Calculated properties

Ir2NiCuAl2 in P4mm, uniaxially strained by -3.6% along [110], zero transverse strain
functional: r²SCAN
remark: doubtful
total energy per atom referenced to zero strain: 22.34 meV atom⁻¹

Ag4CdHgSn2S4Se4 in P1, P = 1 GPa
functional: PET-MAD-S 1.6+D3(BJ) (machine-learned potential)
atomic volume: 25.2 Å3/atom